| Formula | System | Method | Remark | Energy of the initial state relative to the neutral dangling bond alone, H2 in the gas and an electron at the conduction edge of Si0.5Ge0.5 [eV] | Energy of the transition state relative to the neutral dangling bond alone, H2 in the gas and an electron at the conduction edge of Si0.5Ge0.5 [eV] |
|---|---|---|---|---|---|
| silicon dangling-bond defect with one germanium, one oxygen and one silicon neighbor close to the interface of SiO2 on Si0.5Ge0.5(001) strained to the silicon lattice constant | 0.7 Å into the Si0.5Ge0.5 from interface 2, total charge -1, reaction: Si-H + H in a bond of the channel → bare Si + H2 | HISS | one path at one site in one model; the bonds that change differ from those named; the same calculation in HSE06 missed its lab check | -0.39 | 0.99 |